Within hybrid DFT (HSE06), tetragonal zinc cyanamide [No. 122] (at 2 GPa) is found to have a calculated min. direct gap of 5.326 eV.
monoclinic monocalcium aluminate [No. 11] was studied in hybrid DFT (HSE06), where its calculated electronic band gap equals 6.9 eV.
monoclinic Cu2SrSiSe2Te2 [No. 5] was studied in DFT (r2SCAN), where its calculated electronic band gap equals 1.1 eV.
Within rVV10, monoclinic NbTaO2Br4I2 [No. 8] (-0.8% uniaxial strain along [001]) is found to have a strain-induced change in total energy of 0.121 meV atom⁻¹ and a tension-positive uniaxial stress of -0.154 GPa.
rhombohedral Ca2AsPS6 [No. 146] (-0.5% biaxial strain in the (0001) plane) was studied in HSE06+D3, where its calculated electronic band gap equals 3.5 eV.
rhombohedral graphite (carbon) [No. 166] (+2% uniaxial strain along [11-20], other dimensions held) was studied in GFN1-xTB (tight binding), where its wavenumber of the lowest-lying optical phonon at the Brillouin zone centre (negative if imaginary) equals 774.3 cm^-1.
Within HISS, tetragonal CoRbSe2 [No. 119] (remark: doubtful) is found to have an average vF of 5.676 10⁵ m/s.
TeO2 [C2] (at 1.5 GPa) was studied in DFT (r2SCAN) (remark: doubtful: it relaxed to a cell whose proportions differ from the given one's by over 8%), where its wavenumber of the lowest-lying optical phonon at the Brillouin zone centre (negative if imaginary) equals 113.2 cm^-1.
Within PBEsol+SOC, hexagonal GaPtHf [No. 187] is found to have a wavenumber of the lowest-lying optical phonon at the Brillouin zone centre (negative if imaginary) of 93.93 cm^-1.
tetragonal GaInLi2Se4 [No. 82] (at 4.5 GPa) was studied in SCAN+rVV10, where its calculated electronic band gap equals 2.6 eV.
triclinic Ir2Co2Sb4TeSe3 [No. 1] was studied in revPBE0, where its calculated electronic band gap equals 2.1 eV.
Within hybrid DFT (HSE06), rhombohedral ScFrSe2 [No. 166] is found to have a calculated min. direct gap of 2.593 eV and a reciprocal of the direction-averaged inverse hole effective mass of 0.431 m₀.
monoclinic Cd3ZnMg2Se4Te2 [No. 8] was studied in PET-OMAD-S (machine-learned potential), where its bulk modulus B equals 46 GPa.
rhombohedral Mg2Pb3S3Se2 [No. 160] was studied in DFT (r2SCAN), where its formation enthalpy equals -1.0 eV atom⁻¹.
rhombohedral niobium disulfide [No. 166] (-1% biaxial strain in the (0001) plane) was studied in r2SCAN+D3(BJ), where its electronic DOS in a window of about ±0.2 eV centered on the Fermi energy equals 0.577 states/eV per atom, its average vF equals 4.557 10⁵ m/s, its strain-induced change in total energy equals 2.361 meV atom⁻¹ and its average in-plane stress (tensile positive) equals -1.967 GPa.
Ag7Al [Fm-3m] was studied in r2SCAN+D3(BJ)-ATM, where its electronic DOS in a window of about ±0.2 eV centered on the Fermi energy equals 0.210 states/eV per atom.
Within DFT (PBEsol), cubic Pt4RuTa [No. 216] (on the lattice of TaRuNi4) is found to have a mean distance to the closest neighbouring atom of 2.451 Å and an average distance from the Pt site to its 6 nearest neighbors of 2.323 Å.
monoclinic W5Sc [No. 10] was studied in r2SCAN+SOC, where its electronic DOS in a window of about ±0.4 eV centered on the Fermi energy equals 0.614 states/eV per atom.
tetragonal CoMnTiHf [No. 99] was studied in hybrid DFT (HSE06), where its formation enthalpy equals 0.1 eV atom⁻¹.
tetragonal SnVTi2 [No. 123] was studied in hybrid DFT (HSE06), where its formation enthalpy equals -0.3 eV atom⁻¹.
Within DFT (LDA), LiMgPdSn-type CoFeVSi is found to have a cell volume per atom of 11 A^3/atom.
Within DFT (PBEsol), NaHgSbS4 [I-4] is found to have a static k value of 12.
Within r2SCAN+rVV10, PtTeBr2 [P21/m] is found to have a wavenumber of the lowest-lying optical phonon at the Brillouin zone centre (negative if imaginary) of 34.71 cm^-1.
Ag2PbCdCl6 [R3] was studied in DFT (PBEsol), where its cell volume per atom equals 25 A^3/atom.
Within PET-OMAD-S (machine-learned potential), Mg2AgGaTe4 [I-42m] (+4.5% uniaxial strain along [001], other dimensions held) is found to have a wavenumber of the lowest-lying optical phonon at the Brillouin zone centre (negative if imaginary) of 45.67 cm^-1.
Within N12, cubic SnGaNi [No. 216] is found to have an electronic DOS in a window of about ±0.2 eV centered on the Fermi energy of 0.354 states/eV per atom and an average vF of 9.445 10⁵ m/s.
rhombohedral MgLiH3 [No. 161] (+2.25% shear strain between [11-20] and [1-100]) was studied in DFT (r2SCAN), where its wavenumber of the lowest-lying optical phonon at the Brillouin zone centre (negative if imaginary) equals 202.2 cm^-1, its mean clamped-ion dielectric constant equals 3.606 and its static refractive index n(0) averaged over directions equals 1.899.
Within DFT (PBEsol), rhombohedral Ga2LiSc [No. 166] (on the lattice of ScCuGa2) is found to have an electronic DOS in a window of about ±0.2 eV centered on the Fermi energy of 0.380 states/eV per atom, an average vF of 5.563 10⁵ m/s, a Drude ħω_p (rms average over x, y and z) of 4.482 eV, a Drude ħω_p (ab-plane component) of 4.417 eV, an intraband plasma energy for polarisation parallel to the c axis of 4.611 eV and a (ρλ)_avg over directions of 14.88 10⁻¹⁶ Ω m².
trigonal Ge4SnC3 [No. 156] was studied in MACE-MPA-0 (machine-learned potential), where its bulk modulus B equals 74 GPa.
rhombohedral YSc3O6 [No. 148] was studied in r2SCAN+D3(BJ), where its static k value equals 17.
orthorhombic AgPt3 [No. 65] was studied in DFT (r2SCAN), where its unit cell dimension a equals 5.597 Å, its lattice parameter b equals 8.068 Å, its cell length c equals 2.765 Å, its crystal density equals 18.44 g/cm^3, its mean distance to the closest neighbouring atom equals 2.765 Å and its mean separation ⟨d⟩ between platinum and its 12 closest neighbors equals 2.805 Å.
Within DFT (r2SCAN), tetragonal TbSH [No. 129] is found to have an electronic DOS in a window of about ±0.2 eV centered on the Fermi energy of 1.798 states/eV per atom, a spin polarisation in the vicinity of the Fermi level of -99.83 % and a highest spin magnetic moment among all atomic sites of 5.915 Bohr magnetons.